## spinel cobalt gallate, temperature: 300
HSE results
remark: without scattering by spins
κph at room temperature along the most thermally conductive direction, from the BTE at the HSE06 level: 24.45 W m⁻¹ K⁻¹
directionally averaged lattice thermal conductivity κL of the isotopically pure crystal at room temperature from the HSE06 phonon BTE: 24.59 W m⁻¹ K⁻¹
κph(300 K) along a from HSE06 Boltzmann transport calculations: 24.45 W m⁻¹ K⁻¹
HSE06-BTE κl ∥ b at room temperature: 24.45 W m⁻¹ K⁻¹
c-axis lattice thermal conductivity at room temperature from the Boltzmann transport equation with HSE06: 24.45 W m⁻¹ K⁻¹
measured: thermal conductivity 13.4 W/(m K) (spinel, single crystal, 298 K)

## orthorhombic BeScAlTiO₆ (Pna2₁), temperature: 300
HSE results
κph at room temperature along the most thermally conductive direction, from the BTE at the HSE06 level: 9.88 W m⁻¹ K⁻¹
directionally averaged lattice thermal conductivity κL of the isotopically pure crystal at room temperature from the HSE06 phonon BTE: 9.33 W m⁻¹ K⁻¹
four-phonon scattering fraction for heat-carrying phonons at room temperature (BTE, HSE06): 2.4 %
HSE06 BTE mean free path Λ50 at 50% thermal conductivity accumulation at room temperature: 55.3 nm
κph(300 K) along a from HSE06 Boltzmann transport calculations: 8.13 W m⁻¹ K⁻¹
HSE06-BTE κl ∥ b at room temperature: 9.88 W m⁻¹ K⁻¹

## rhombohedral CaHf₆TiCo₆PtSb₇As (R3m)
HSE results
κph at room temperature along the most thermally conductive direction, from the BTE at the HSE06 level: 8.75 W m⁻¹ K⁻¹

## triclinic YbYHf₂Si₈C₃N₁₁ (P1), temperature: 300
HSE results
κph at room temperature along the most thermally conductive direction, from the BTE at the HSE06 level: 2.93 W m⁻¹ K⁻¹
directionally averaged lattice thermal conductivity κL of the isotopically pure crystal at room temperature from the HSE06 phonon BTE: 2.75 W m⁻¹ K⁻¹
four-phonon scattering fraction for heat-carrying phonons at room temperature (BTE, HSE06): 9.9 %
HSE06 BTE mean free path Λ50 at 50% thermal conductivity accumulation at room temperature: 4.1 nm
κph(300 K) along a from HSE06 Boltzmann transport calculations: 2.76 W m⁻¹ K⁻¹
HSE06-BTE κl ∥ b at room temperature: 2.90 W m⁻¹ K⁻¹

## monoclinic zirconium molybdate (C2/c), temperature: 300
HSE06+D3 results
κph at room temperature along the most thermally conductive direction, from the BTE at the HSE06 level: 9.63 W m⁻¹ K⁻¹
directionally averaged lattice thermal conductivity κL of the isotopically pure crystal at room temperature from the HSE06 phonon BTE: 6.58 W m⁻¹ K⁻¹
four-phonon scattering fraction for heat-carrying phonons at room temperature (BTE, HSE06): 9.0 %
HSE06 BTE mean free path Λ50 at 50% thermal conductivity accumulation at room temperature: 43.8 nm
κph(300 K) along a from HSE06 Boltzmann transport calculations: 2.79 W m⁻¹ K⁻¹
HSE06-BTE κl ∥ b at room temperature: 7.71 W m⁻¹ K⁻¹

## monoclinic NaCuO₂ (sodium cuprate(III)) (C2/m), temperature: 300
HSE results
κph at room temperature along the most thermally conductive direction, from the BTE at the HSE06 level: 37.96 W m⁻¹ K⁻¹
directionally averaged lattice thermal conductivity κL of the isotopically pure crystal at room temperature from the HSE06 phonon BTE: 16.72 W m⁻¹ K⁻¹
four-phonon scattering fraction for heat-carrying phonons at room temperature (BTE, HSE06): 17.3 %
HSE06 BTE mean free path Λ50 at 50% thermal conductivity accumulation at room temperature: 19.6 nm
κph(300 K) along a from HSE06 Boltzmann transport calculations: 4.86 W m⁻¹ K⁻¹
HSE06-BTE κl ∥ b at room temperature: 37.96 W m⁻¹ K⁻¹

## monoclinic BaMgSn₂O₆ (C2/m), temperature: 300
HSE results
κph at room temperature along the most thermally conductive direction, from the BTE at the HSE06 level: 5.83 W m⁻¹ K⁻¹
directionally averaged lattice thermal conductivity κL of the isotopically pure crystal at room temperature from the HSE06 phonon BTE: 5.11 W m⁻¹ K⁻¹
four-phonon scattering fraction for heat-carrying phonons at room temperature (BTE, HSE06): 8.4 %
HSE06 BTE mean free path Λ50 at 50% thermal conductivity accumulation at room temperature: 16.6 nm
κph(300 K) along a from HSE06 Boltzmann transport calculations: 5.70 W m⁻¹ K⁻¹
HSE06-BTE κl ∥ b at room temperature: 5.83 W m⁻¹ K⁻¹

## cubic Ba₂FeSbO₆ (Fm3̄m), temperature: 300
HSE results
remark: without scattering by spins
κph at room temperature along the most thermally conductive direction, from the BTE at the HSE06 level: 6.13 W m⁻¹ K⁻¹
directionally averaged lattice thermal conductivity κL of the isotopically pure crystal at room temperature from the HSE06 phonon BTE: 6.16 W m⁻¹ K⁻¹
κph(300 K) along a from HSE06 Boltzmann transport calculations: 6.13 W m⁻¹ K⁻¹
HSE06-BTE κl ∥ b at room temperature: 6.13 W m⁻¹ K⁻¹
c-axis lattice thermal conductivity at room temperature from the Boltzmann transport equation with HSE06: 6.13 W m⁻¹ K⁻¹

## orthorhombic ZnCoAlO₄ (Imma), temperature: 300
HSE results
κph at room temperature along the most thermally conductive direction, from the BTE at the HSE06 level: 45.67 W m⁻¹ K⁻¹
directionally averaged lattice thermal conductivity κL of the isotopically pure crystal at room temperature from the HSE06 phonon BTE: 44.32 W m⁻¹ K⁻¹
four-phonon scattering fraction for heat-carrying phonons at room temperature (BTE, HSE06): 2.7 %
HSE06 BTE mean free path Λ50 at 50% thermal conductivity accumulation at room temperature: 164.3 nm
κph(300 K) along a from HSE06 Boltzmann transport calculations: 41.15 W m⁻¹ K⁻¹
HSE06-BTE κl ∥ b at room temperature: 45.67 W m⁻¹ K⁻¹

## TaBO4 (I41/amd), temperature: 300
HSE results
κph at room temperature along the most thermally conductive direction, from the BTE at the HSE06 level: 55.82 W m⁻¹ K⁻¹
directionally averaged lattice thermal conductivity κL of the isotopically pure crystal at room temperature from the HSE06 phonon BTE: 48.62 W m⁻¹ K⁻¹
four-phonon scattering fraction for heat-carrying phonons at room temperature (BTE, HSE06): 2.4 %
HSE06 BTE mean free path Λ50 at 50% thermal conductivity accumulation at room temperature: 197.6 nm
κph(300 K) along a from HSE06 Boltzmann transport calculations: 44.76 W m⁻¹ K⁻¹
HSE06-BTE κl ∥ b at room temperature: 44.76 W m⁻¹ K⁻¹

## zinc-blende boron phosphide, temperature: 300
HSE results
κph at room temperature along the most thermally conductive direction, from the BTE at the HSE06 level: 555.09 W m⁻¹ K⁻¹
directionally averaged lattice thermal conductivity κL of the isotopically pure crystal at room temperature from the HSE06 phonon BTE: 628.21 W m⁻¹ K⁻¹
four-phonon scattering fraction for heat-carrying phonons at room temperature (BTE, HSE06): 2.2 %
HSE06 BTE mean free path Λ50 at 50% thermal conductivity accumulation at room temperature: 701.7 nm
κph(300 K) along a from HSE06 Boltzmann transport calculations: 555.09 W m⁻¹ K⁻¹
HSE06-BTE κl ∥ b at room temperature: 555.09 W m⁻¹ K⁻¹
measured: thermal conductivity 540 W/(m K)

## cubic gadolinium pyrogermanate, temperature: 300
HSE results
remark: without scattering by spins
κph at room temperature along the most thermally conductive direction, from the BTE at the HSE06 level: 5.97 W m⁻¹ K⁻¹
directionally averaged lattice thermal conductivity κL of the isotopically pure crystal at room temperature from the HSE06 phonon BTE: 6.04 W m⁻¹ K⁻¹
κph(300 K) along a from HSE06 Boltzmann transport calculations: 5.97 W m⁻¹ K⁻¹
HSE06-BTE κl ∥ b at room temperature: 5.97 W m⁻¹ K⁻¹
c-axis lattice thermal conductivity at room temperature from the Boltzmann transport equation with HSE06: 5.97 W m⁻¹ K⁻¹

## orthorhombic LiAg₃Si₂O₆ (Pca2₁), temperature: 300
HSE results
κph at room temperature along the most thermally conductive direction, from the BTE at the HSE06 level: 1.43 W m⁻¹ K⁻¹
directionally averaged lattice thermal conductivity κL of the isotopically pure crystal at room temperature from the HSE06 phonon BTE: 1.13 W m⁻¹ K⁻¹
four-phonon scattering fraction for heat-carrying phonons at room temperature (BTE, HSE06): 15.6 %
HSE06 BTE mean free path Λ50 at 50% thermal conductivity accumulation at room temperature: 2.2 nm
κph(300 K) along a from HSE06 Boltzmann transport calculations: 1.01 W m⁻¹ K⁻¹
HSE06-BTE κl ∥ b at room temperature: 1.43 W m⁻¹ K⁻¹

## monoclinic Mg₆Ni₃Mn₂O₁₂ (C2), temperature: 300
HSE results
remark: without scattering by spins
κph at room temperature along the most thermally conductive direction, from the BTE at the HSE06 level: 10.13 W m⁻¹ K⁻¹
directionally averaged lattice thermal conductivity κL of the isotopically pure crystal at room temperature from the HSE06 phonon BTE: 9.66 W m⁻¹ K⁻¹
κph(300 K) along a from HSE06 Boltzmann transport calculations: 9.17 W m⁻¹ K⁻¹
HSE06-BTE κl ∥ b at room temperature: 10.13 W m⁻¹ K⁻¹
c-axis lattice thermal conductivity at room temperature from the Boltzmann transport equation with HSE06: 9.38 W m⁻¹ K⁻¹

## hexagonal LaTa₃O₆ (P6₃22), temperature: 300
HSE results
κph at room temperature along the most thermally conductive direction, from the BTE at the HSE06 level: 37.02 W m⁻¹ K⁻¹
directionally averaged lattice thermal conductivity κL of the isotopically pure crystal at room temperature from the HSE06 phonon BTE: 27.38 W m⁻¹ K⁻¹
four-phonon scattering fraction for heat-carrying phonons at room temperature (BTE, HSE06): 3.1 %
HSE06 BTE mean free path Λ50 at 50% thermal conductivity accumulation at room temperature: 66.9 nm
κph(300 K) along a from HSE06 Boltzmann transport calculations: 37.02 W m⁻¹ K⁻¹
HSE06-BTE κl ∥ b at room temperature: 37.02 W m⁻¹ K⁻¹

## monoclinic CdAu₂SnS₄ (C2/c), temperature: 300
HSE results
κph at room temperature along the most thermally conductive direction, from the BTE at the HSE06 level: 6.57 W m⁻¹ K⁻¹
directionally averaged lattice thermal conductivity κL of the isotopically pure crystal at room temperature from the HSE06 phonon BTE: 3.87 W m⁻¹ K⁻¹
four-phonon scattering fraction for heat-carrying phonons at room temperature (BTE, HSE06): 13.7 %
HSE06 BTE mean free path Λ50 at 50% thermal conductivity accumulation at room temperature: 104.3 nm
κph(300 K) along a from HSE06 Boltzmann transport calculations: 5.89 W m⁻¹ K⁻¹
HSE06-BTE κl ∥ b at room temperature: 2.55 W m⁻¹ K⁻¹

## orthorhombic GaSbO₄ (gallium antimonate) (Cmmm), temperature: 300
HSE results
κph at room temperature along the most thermally conductive direction, from the BTE at the HSE06 level: 44.80 W m⁻¹ K⁻¹
directionally averaged lattice thermal conductivity κL of the isotopically pure crystal at room temperature from the HSE06 phonon BTE: 33.22 W m⁻¹ K⁻¹
four-phonon scattering fraction for heat-carrying phonons at room temperature (BTE, HSE06): 4.9 %
HSE06 BTE mean free path Λ50 at 50% thermal conductivity accumulation at room temperature: 60.8 nm
κph(300 K) along a from HSE06 Boltzmann transport calculations: 17.78 W m⁻¹ K⁻¹
HSE06-BTE κl ∥ b at room temperature: 35.85 W m⁻¹ K⁻¹

## La4LuBiV6O24 (C2), temperature: 300
HSE results
κph at room temperature along the most thermally conductive direction, from the BTE at the HSE06 level: 1.79 W m⁻¹ K⁻¹
directionally averaged lattice thermal conductivity κL of the isotopically pure crystal at room temperature from the HSE06 phonon BTE: 1.49 W m⁻¹ K⁻¹
four-phonon scattering fraction for heat-carrying phonons at room temperature (BTE, HSE06): 10.0 %
HSE06 BTE mean free path Λ50 at 50% thermal conductivity accumulation at room temperature: 6.2 nm
κph(300 K) along a from HSE06 Boltzmann transport calculations: 1.79 W m⁻¹ K⁻¹
HSE06-BTE κl ∥ b at room temperature: 1.29 W m⁻¹ K⁻¹

## 2H delafossite copper aluminum oxide, temperature: 300
HSE results
κph at room temperature along the most thermally conductive direction, from the BTE at the HSE06 level: 80.97 W m⁻¹ K⁻¹
directionally averaged lattice thermal conductivity κL of the isotopically pure crystal at room temperature from the HSE06 phonon BTE: 62.59 W m⁻¹ K⁻¹
four-phonon scattering fraction for heat-carrying phonons at room temperature (BTE, HSE06): 6.0 %
HSE06 BTE mean free path Λ50 at 50% thermal conductivity accumulation at room temperature: 76.1 nm
κph(300 K) along a from HSE06 Boltzmann transport calculations: 51.44 W m⁻¹ K⁻¹
HSE06-BTE κl ∥ b at room temperature: 51.44 W m⁻¹ K⁻¹
measured: CuAlO2 (delafossite, R-3m): thermal conductivity 3.5 W/(m K) (298 K, bulk material)

## tetragonal Cd₂AsI (I4̄2d), temperature: 300
HSE06+D3 results
κph at room temperature along the most thermally conductive direction, from the BTE at the HSE06 level: 0.88 W m⁻¹ K⁻¹
directionally averaged lattice thermal conductivity κL of the isotopically pure crystal at room temperature from the HSE06 phonon BTE: 0.84 W m⁻¹ K⁻¹
four-phonon scattering fraction for heat-carrying phonons at room temperature (BTE, HSE06): 39.1 %
HSE06 BTE mean free path Λ50 at 50% thermal conductivity accumulation at room temperature: 21.4 nm
κph(300 K) along a from HSE06 Boltzmann transport calculations: 0.83 W m⁻¹ K⁻¹
HSE06-BTE κl ∥ b at room temperature: 0.83 W m⁻¹ K⁻¹

## monoclinic LiAlGe₂Si₅As₂ (C2/m)
HSE results
κph at room temperature along the most thermally conductive direction, from the BTE at the HSE06 level: 19.55 W m⁻¹ K⁻¹

## wurtzite AlN (P63mc), temperature: 300, grain: 20
HSE results
κph at room temperature along the most thermally conductive direction, from the BTE at the HSE06 level: 343.44 W m⁻¹ K⁻¹
directionally averaged lattice thermal conductivity κL of the isotopically pure crystal at room temperature from the HSE06 phonon BTE: 333.29 W m⁻¹ K⁻¹
four-phonon scattering fraction for heat-carrying phonons at room temperature (BTE, HSE06): 2.1 %
HSE06 BTE mean free path Λ50 at 50% thermal conductivity accumulation at room temperature: 260.2 nm
κph(300 K) along a from HSE06 Boltzmann transport calculations: 343.44 W m⁻¹ K⁻¹
HSE06-BTE κl ∥ b at room temperature: 343.44 W m⁻¹ K⁻¹
measured: thermal conductivity 170 W/(m K) (packaging ceramic)

## monoclinic ordered Ge₃Sb₁.₅As₀.₅ (Pm), temperature: 300
HSE06+D3 results
κph at room temperature along the most thermally conductive direction, from the BTE at the HSE06 level: 16.08 W m⁻¹ K⁻¹
directionally averaged lattice thermal conductivity κL of the isotopically pure crystal at room temperature from the HSE06 phonon BTE: 8.84 W m⁻¹ K⁻¹
four-phonon scattering fraction for heat-carrying phonons at room temperature (BTE, HSE06): 8.4 %
HSE06 BTE mean free path Λ50 at 50% thermal conductivity accumulation at room temperature: 64.0 nm
κph(300 K) along a from HSE06 Boltzmann transport calculations: 7.19 W m⁻¹ K⁻¹
HSE06-BTE κl ∥ b at room temperature: 16.08 W m⁻¹ K⁻¹

## LiBaN (Pnma), temperature: 300
HSE results
κph at room temperature along the most thermally conductive direction, from the BTE at the HSE06 level: 4.84 W m⁻¹ K⁻¹
directionally averaged lattice thermal conductivity κL of the isotopically pure crystal at room temperature from the HSE06 phonon BTE: 2.81 W m⁻¹ K⁻¹
four-phonon scattering fraction for heat-carrying phonons at room temperature (BTE, HSE06): 8.0 %
HSE06 BTE mean free path Λ50 at 50% thermal conductivity accumulation at room temperature: 10.1 nm
κph(300 K) along a from HSE06 Boltzmann transport calculations: 1.85 W m⁻¹ K⁻¹
HSE06-BTE κl ∥ b at room temperature: 4.84 W m⁻¹ K⁻¹

## Ba2TiO4 (P21/c), temperature: 300
HSE results
κph at room temperature along the most thermally conductive direction, from the BTE at the HSE06 level: 1.32 W m⁻¹ K⁻¹
directionally averaged lattice thermal conductivity κL of the isotopically pure crystal at room temperature from the HSE06 phonon BTE: 1.10 W m⁻¹ K⁻¹
four-phonon scattering fraction for heat-carrying phonons at room temperature (BTE, HSE06): 15.3 %
HSE06 BTE mean free path Λ50 at 50% thermal conductivity accumulation at room temperature: 10.7 nm
κph(300 K) along a from HSE06 Boltzmann transport calculations: 1.01 W m⁻¹ K⁻¹
HSE06-BTE κl ∥ b at room temperature: 1.32 W m⁻¹ K⁻¹

## trigonal Al₂WSiON₄ (P3m1), temperature: 300
HSE06+D3 results
κph at room temperature along the most thermally conductive direction, from the BTE at the HSE06 level: 226.72 W m⁻¹ K⁻¹
directionally averaged lattice thermal conductivity κL of the isotopically pure crystal at room temperature from the HSE06 phonon BTE: 161.24 W m⁻¹ K⁻¹
four-phonon scattering fraction for heat-carrying phonons at room temperature (BTE, HSE06): 2.0 %
HSE06 BTE mean free path Λ50 at 50% thermal conductivity accumulation at room temperature: 158.4 nm
κph(300 K) along a from HSE06 Boltzmann transport calculations: 226.72 W m⁻¹ K⁻¹
HSE06-BTE κl ∥ b at room temperature: 226.72 W m⁻¹ K⁻¹

## Cs4BaSr3As4O12 (P3)
HSE results
κph at room temperature along the most thermally conductive direction, from the BTE at the HSE06 level: 1.04 W m⁻¹ K⁻¹

## Al2Ge2O7 (C2/c)
HSE results
κph at room temperature along the most thermally conductive direction, from the BTE at the HSE06 level: 13.49 W m⁻¹ K⁻¹

## monoclinic GeSi₂N₄ (Cc)
HSE results
κph at room temperature along the most thermally conductive direction, from the BTE at the HSE06 level: 94.72 W m⁻¹ K⁻¹

## Be2GeSiN4 (C2221)
HSE results
κph at room temperature along the most thermally conductive direction, from the BTE at the HSE06 level: 80.31 W m⁻¹ K⁻¹

## 2H-CuScO2 (P63/mmc), temperature: 300
HSE results
κph at room temperature along the most thermally conductive direction, from the BTE at the HSE06 level: 49.39 W m⁻¹ K⁻¹
directionally averaged lattice thermal conductivity κL of the isotopically pure crystal at room temperature from the HSE06 phonon BTE: 33.17 W m⁻¹ K⁻¹
four-phonon scattering fraction for heat-carrying phonons at room temperature (BTE, HSE06): 8.3 %
HSE06 BTE mean free path Λ50 at 50% thermal conductivity accumulation at room temperature: 136.1 nm
κph(300 K) along a from HSE06 Boltzmann transport calculations: 23.75 W m⁻¹ K⁻¹
HSE06-BTE κl ∥ b at room temperature: 23.75 W m⁻¹ K⁻¹

## irarsite (IrAsS) (P2₁3), temperature: 300
HSE results
κph at room temperature along the most thermally conductive direction, from the BTE at the HSE06 level: 46.35 W m⁻¹ K⁻¹
directionally averaged lattice thermal conductivity κL of the isotopically pure crystal at room temperature from the HSE06 phonon BTE: 46.94 W m⁻¹ K⁻¹
four-phonon scattering fraction for heat-carrying phonons at room temperature (BTE, HSE06): 1.8 %
HSE06 BTE mean free path Λ50 at 50% thermal conductivity accumulation at room temperature: 238.7 nm
κph(300 K) along a from HSE06 Boltzmann transport calculations: 46.35 W m⁻¹ K⁻¹
HSE06-BTE κl ∥ b at room temperature: 46.35 W m⁻¹ K⁻¹